Simulation summary

rev-vdW-DF2 predicts that free-standing 2H-WSe2 monolayer with F replacing one Se atom and a neighbouring Se atom missing from the same plane (remark: the same atoms are lower as another defect; not checked against measurements) has a formation energy when neutral (from F2 gas and solid Se) of 2.10 eV.
HSE06 hybrid DFT predicts that free-standing 2H-MoS2 monolayer with F replacing one S atom and a neighbouring S atom missing from the same plane (remark: a lower bound, as the guest's own compounds aren't counted; not checked against measurements) has a formation energy when neutral (Mo-rich, with F from F2 gas) of -0.67 eV and a formation energy when neutral (S-rich, with F from F2 gas) of 2.25 eV.
rev-vdW-DF2 gives Au on W's site in free-standing monolayer 2H-WS2 (remark: not checked against measurements) a formation energy when neutral (from fcc Au and bcc W) of 6.68 eV.
HSE06 hybrid DFT gives Ru_ad on free-standing ML 2H-MoTe2 (remark: the same atoms are lower as another defect; a hybrid suits the metal reservoir poorly; not checked against measurements) a formation energy when neutral (from hcp Ru) of 3.42 eV.
HSE06 hybrid DFT gives substitutional Mo on the Si site in freestanding MoSi2N4 monolayer (remark: not checked against measurements) a formation energy when neutral (from bcc Mo and diamond-structure Si) of 4.53 eV.
HSE06 hybrid DFT gives 2H-WTe2 (monolayer, free-standing), defect: V_W (remark: not checked against measurements) a formation energy when neutral (from bcc W) of 3.70 eV, a formation energy when neutral (W-rich) of 3.70 eV and a formation energy when neutral (Te-rich) of 3.31 eV.
r²SCAN+rVV10 gives copper adatom on free-standing monolayer hexagonal BN (remark: not checked against measurements) a formation energy when neutral (from fcc Cu) of 3.55 eV.
rev-vdW-DF2 gives Se-substitutional C in freestanding ML 2H-MoSe2 (remark: not checked against measurements) a formation energy when neutral (from graphite and solid Se) of 3.10 eV.
rev-vdW-DF2 gives Se-substitutional O in freestanding ML 1T-ZrSe2 (remark: a lower bound, as the guest's own compounds aren't counted; not checked against measurements) a formation energy when neutral (Zr-rich, with O from O2 gas) of -4.83 eV and a formation energy when neutral (Se-rich, with O from O2 gas) of -2.89 eV.
r²SCAN+rVV10 gives monolayer 1T-PtSe2 (free-standing) containing CH_Se (remark: a lower bound, as the guest's own compounds aren't counted; not checked against measurements) a formation energy when neutral (Pt-rich, with C from graphite and H from H2 gas) of 2.57 eV and a formation energy when neutral (Se-rich, with C from graphite and H from H2 gas) of 3.10 eV.
HSE06 hybrid DFT gives Si on In's site in free-standing monolayer InSe (remark: depends on the cell's size; a lower bound, as the guest's own compounds aren't counted; not checked against measurements) a formation energy when neutral (In-rich, with Si from diamond-structure Si) of 1.84 eV and a formation energy when neutral (Se-rich, with Si from diamond-structure Si) of 0.55 eV.
HSE06 hybrid DFT predicts that C on Sn's site in free-standing monolayer 1T-SnS2 (remark: a lower bound, as the guest's own compounds aren't counted; not checked against measurements) has a formation energy when neutral (Sn-rich, with C from graphite) of 4.59 eV and a formation energy when neutral (S-rich, with C from graphite) of 3.24 eV.
HSE06 hybrid DFT predicts that interstitial Ga inside the layer in free-standing monolayer GaTe (remark: the same atoms are lower as another defect; not checked against measurements) has a formation energy when neutral (from solid Ga) of 2.05 eV, a formation energy when neutral (Ga-rich) of 2.05 eV and a formation energy when neutral (Te-rich) of 2.99 eV.
r²SCAN+rVV10 gives Hf-substitutional Cr in freestanding ML 1T-HfS2 (remark: depends on the cell's size; not checked against measurements) a formation energy when neutral (from bcc Cr and hcp Hf) of 3.73 eV.
rev-vdW-DF2 gives substitutional Ge on the Ga site in freestanding GaSe monolayer (remark: not checked against measurements) a formation energy when neutral (from diamond-structure Ge and solid Ga) of 1.62 eV.
rev-vdW-DF2 gives Zn_Ge substitutional impurity in free-standing monolayer GeS with a puckered honeycomb lattice (remark: not checked against measurements) a formation energy when neutral (from hcp Zn and diamond-structure Ge) of -0.38 eV.
HSE06 hybrid DFT predicts that Sn on Se's site in free-standing monolayer 1T-SnSe2 (remark: depends on the cell's size; not checked against measurements) has a formation energy when neutral (from α-Sn and solid Se) of 1.21 eV, a formation energy when neutral (Sn-rich) of 0.60 eV and a formation energy when neutral (Se-rich) of 2.42 eV.